SnGe2As3 in C2/m / optB86b-vdW / calculated band gap: 0.0 eV
BaAl2Ti2O8 in C2/c / DFT-r2SCAN / calculated band gap: 5.0 eV
gamma-TiCu, (0 0 1) facet / the study of adsorption in BEEF-vdW (on RPBE's structures) / spread of the adsorption energy of H over BEEF-vdW's ensemble: 0.08 eV / spread of the adsorption energy of S over BEEF-vdW's ensemble: 0.20 eV / spread of the adsorption energy of H less that of S over BEEF-vdW's ensemble: 0.17 eV
Pr2Ni2Hg in Cmmm / DFT-r2SCAN (remark: 4f moments left out) / net moment: 0.0 μB per atom